DFT (PBEsol) predicts that HfMg3Y2 [P4/mmm] has an elastic tensor component C33 of 57.30 GPa, an elastic tensor component C44 of 53.95 GPa and a polycrystalline Poisson's ratio ν (Hill average) of 0.296.

DFT (PBEsol) gives BaLaRh2Ge2 [P4mm] an elastic tensor component C33 of 39.01 GPa, an elastic tensor component C44 of 19.84 GPa, a polarization-averaged intraband plasma energy of 2.441 eV, a free-carrier plasma energy in the ab plane of 2.587 eV, an ωp ∥ c of 2.120 eV and a (ρλ)_avg over directions of 30.27 10⁻¹⁶ Ω m².

DFT (PBEsol) gives AgBTe2 [I-42d] an elastic tensor component C33 of 79.46 GPa, an elastic tensor component C44 of 28.10 GPa, a maximum zone-centre vibrational frequency of the computational cell of 520.6 cm⁻¹, a polycrystalline Poisson's ratio ν (Hill average) of 0.337, a polycrystalline P-wave velocity of 3.923 km s⁻¹ and an aggregate shear-wave velocity VS of 1.947 km s⁻¹.

DFT (PBEsol) predicts that RuTi2V2 [R-3m] has an elastic tensor component C33 of 287.5 GPa, an elastic tensor component C44 of 47.73 GPa, a polycrystalline Poisson's ratio ν (Hill average) of 0.364, a polycrystalline P-wave velocity of 5.973 km s⁻¹, an aggregate shear-wave velocity VS of 2.758 km s⁻¹ and a θD^el of 383.4 K.

DFT (PBEsol) gives GeNi5Si [P4/mmm] an elastic tensor component C33 of 289.1 GPa, an elastic tensor component C44 of 121.8 GPa, a polycrystalline Poisson's ratio ν (Hill average) of 0.303, a polycrystalline P-wave velocity of 6.341 km s⁻¹, an aggregate shear-wave velocity VS of 3.369 km s⁻¹ and a θD^el of 498.1 K.

DFT (r2SCAN) predicts that B2AsP [P-4m2] has an elastic tensor component C33 of 324.8 GPa, an elastic tensor component C44 of 175.2 GPa, a polycrystalline Poisson's ratio ν (Hill average) of 0.128, an empirically estimated Vickers hardness of 23.30 GPa, a polycrystalline P-wave velocity of 9.293 km s⁻¹ and an aggregate shear-wave velocity VS of 6.068 km s⁻¹.

DFT (PBEsol) gives GaPt2Ti [P6_3/mmc] an elastic tensor component C33 of 336.3 GPa, an elastic tensor component C44 of 34.27 GPa, a polycrystalline Poisson's ratio ν (Hill average) of 0.368, a polycrystalline P-wave velocity of 4.583 km s⁻¹, an aggregate shear-wave velocity VS of 2.096 km s⁻¹ and a θD^el of 280.5 K.

DFT (PBEsol) gives ordered Cd0.75Hg0.25Pt [I4/mmm] an elastic tensor component C33 of 215.6 GPa, an elastic tensor component C44 of 67.79 GPa, a polycrystalline Poisson's ratio ν (Hill average) of 0.361, a polycrystalline P-wave velocity of 3.843 km s⁻¹, an aggregate shear-wave velocity VS of 1.790 km s⁻¹ and a θD^el of 234.5 K.

DFT (PBEsol) gives Y3Ru2Pt [P4/mmm] an elastic tensor component C33 of 208.2 GPa, an elastic tensor component C44 of 43.30 GPa, a polarization-averaged intraband plasma energy of 4.578 eV, an ωp ∥ c of 5.289 eV, a (ρλ)_avg over directions of 16.28 10⁻¹⁶ Ω m² and an ab-plane ρ × λ of 18.52 10⁻¹⁶ Ω m².

DFT (PBEsol) predicts that CN3Nb3Ti [P4mm] has an elastic tensor component C33 of 694.9 GPa, an elastic tensor component C44 of 122.4 GPa, a polycrystalline Poisson's ratio ν (Hill average) of 0.265, a polycrystalline P-wave velocity of 8.559 km s⁻¹, an aggregate shear-wave velocity VS of 4.840 km s⁻¹ and a θD^el of 734.9 K.

DFT (PBEsol) gives Cu4LaZn2 [I4/mmm] an elastic tensor component C33 of 194.7 GPa, an elastic tensor component C44 of 38.50 GPa, a polycrystalline Poisson's ratio ν (Hill average) of 0.320, a polycrystalline P-wave velocity of 4.450 km s⁻¹, an aggregate shear-wave velocity VS of 2.290 km s⁻¹ and a θD^el of 310.0 K.

DFT-LDA gives BiCa4IS2 [I4/mmm] an elastic tensor component C33 of 103.6 GPa, an elastic tensor component C44 of 22.26 GPa, a polycrystalline Poisson's ratio ν (Hill average) of 0.228, a polycrystalline P-wave velocity of 4.519 km s⁻¹, an aggregate shear-wave velocity VS of 2.682 km s⁻¹ and a θD^el of 295.0 K.

hybrid DFT (HSE06) gives C4Nb2SiTi [P3m1] an elastic tensor component C33 of 350.6 GPa, an elastic tensor component C44 of 55.43 GPa, a polycrystalline Poisson's ratio ν (Hill average) of 0.328, a polycrystalline P-wave velocity of 7.799 km s⁻¹, an aggregate shear-wave velocity VS of 3.950 km s⁻¹ and a θD^el of 563.4 K.

DFT (PBEsol) predicts that Al2Au3Ta [P4/mmm] has an elastic tensor component C33 of 166.0 GPa, an elastic tensor component C44 of 54.81 GPa, a polarization-averaged intraband plasma energy of 5.958 eV, a free-carrier plasma energy in the ab plane of 6.300 eV, an ωp ∥ c of 5.208 eV and a (ρλ)_avg over directions of 11.36 10⁻¹⁶ Ω m².

DFT (PBEsol) predicts that HfO2 [P4_2/nmc] has an elastic tensor component C33 of 341.5 GPa, an elastic tensor component C44 of 30.23 GPa and a polycrystalline Poisson's ratio ν (Hill average) of 0.333. Experimentally, HfO2 (phase not stated) has a Poisson's ratio of 0.2.

DFT (PBEsol) predicts that BaPdAsO6 [P312] has an elastic tensor component C33 of 130.7 GPa, an elastic tensor component C44 of 35.41 GPa, a polycrystalline Poisson's ratio ν (Hill average) of 0.326, a polycrystalline P-wave velocity of 5.435 km s⁻¹, an aggregate shear-wave velocity VS of 2.759 km s⁻¹ and a θD^el of 380.1 K.

DFT (PBEsol) predicts that Co2TiSi2 [I4/mmm] has an elastic tensor component C33 of 361.3 GPa, an elastic tensor component C44 of 89.54 GPa, a polycrystalline Poisson's ratio ν (Hill average) of 0.286, a polycrystalline P-wave velocity of 7.431 km s⁻¹, an aggregate shear-wave velocity VS of 4.069 km s⁻¹ and a θD^el of 582.6 K.

DFT (PBEsol) predicts that AlAuLa [P-62m] has an elastic tensor component C33 of 145.9 GPa, an elastic tensor component C44 of 49.51 GPa, a polycrystalline Poisson's ratio ν (Hill average) of 0.316, a polycrystalline P-wave velocity of 3.794 km s⁻¹, an aggregate shear-wave velocity VS of 1.968 km s⁻¹ and a θD^el of 232.2 K.

DFT (PBEsol) predicts that Al3BN2P2 [P-4m2] has an elastic tensor component C33 of 211.2 GPa, an elastic tensor component C44 of 121.6 GPa, a polycrystalline Poisson's ratio ν (Hill average) of 0.246, an empirically estimated Vickers hardness of 14.01 GPa, a polycrystalline P-wave velocity of 9.689 km s⁻¹ and an aggregate shear-wave velocity VS of 5.621 km s⁻¹.

DFT (PBEsol) predicts that Be5MgS4Te2 [P3m1] has an elastic tensor component C33 of 165.1 GPa, an elastic tensor component C44 of 30.03 GPa, a polycrystalline Poisson's ratio ν (Hill average) of 0.267, a polycrystalline P-wave velocity of 6.015 km s⁻¹, an aggregate shear-wave velocity VS of 3.390 km s⁻¹ and a θD^el of 427.8 K.

DFT (PBEsol) predicts that C2O6RbSc [R-3] has an elastic tensor component C33 of 34.01 GPa, an elastic tensor component C44 of 13.81 GPa, a polycrystalline Poisson's ratio ν (Hill average) of 0.288, a polycrystalline P-wave velocity of 4.961 km s⁻¹, an aggregate shear-wave velocity VS of 2.705 km s⁻¹ and a θD^el of 376.9 K.

DFT (PBEsol) gives Co2Cr [P6_3/mmc] an elastic tensor component C33 of 564.9 GPa, an elastic tensor component C44 of 120.7 GPa, a polycrystalline Poisson's ratio ν (Hill average) of 0.279, a polycrystalline P-wave velocity of 7.194 km s⁻¹, an aggregate shear-wave velocity VS of 3.981 km s⁻¹ and a θD^el of 606.6 K.

DFT (PBEsol) predicts that PPd5Ti [P4/mmm] has an elastic tensor component C33 of 294.5 GPa, an elastic tensor component C44 of 70.50 GPa, a polycrystalline Poisson's ratio ν (Hill average) of 0.348, a polycrystalline P-wave velocity of 5.401 km s⁻¹, an aggregate shear-wave velocity VS of 2.611 km s⁻¹ and a θD^el of 357.3 K.

DFT (PBEsol) predicts that YAg2Si2 [I4/mmm] has an elastic tensor component C33 of 197.1 GPa, an elastic tensor component C44 of 72.58 GPa, a polycrystalline Poisson's ratio ν (Hill average) of 0.273, a polycrystalline P-wave velocity of 5.386 km s⁻¹, an aggregate shear-wave velocity VS of 3.008 km s⁻¹ and a θD^el of 381.4 K.